DFT results

r2SCAN+rVV10 on rev-vdW-DF2 geometries predicts that an ordered monolayer of the alkyne C20H38 (R-C≡CH → RCC* + ½ H2, R = octadecyl) on adsorbate-free Co(0001) surface (grafting density 4.76 molecules/nm², 1 per simulation cell) (remark: not checked against measurements; uncertain by about 0.2 μB) has a change in slab spin moment due to the molecular overlayer (ferromagnetic state) of -0.3 μB per molecule.

r²SCAN predicts that Mg on Hf's site next to interstitial H in monoclinic HfO2 [P21/c] (net spin 1 μB at charge -2 and 0 μB at charge -3, in a metastable form at charge -2) (remark: one charge is never the lowest (negative U); the pair isn't bound at some charges; one vibration describes it poorly; such barriers missed their lab check, and real ones can be far lower) has a classical thermal barrier for electron capture from the 1D configuration-coordinate model, starting charge state -2 of 0.31 eV.

DD-r2SCAN gives F on O's site next to a vacancy of O in α-quartz SiO2 [P3221] (net spin 0 μB at charge +1 and 1 μB at charge 0) (remark: one vibration describes it poorly; other motions may carry the capture; such barriers missed their lab check, and real ones can be far lower) an electron capture barrier from Marcus theory (initial charge state +1) of 0.22 eV.

LAK on r2SCAN geometries predicts that an O atom (bonded to 3 In and 1 Zn at 2.06 to 2.19 Å) in amorphous phase of In-Ga-Zn-O with 2:1:2 cation stoichiometry (defect-free quenched configuration #5) (remark: such values missed their lab check; a learned potential made the glass) has a ¹⁷O quadrupolar coupling constant C_Q of -2.47 MHz.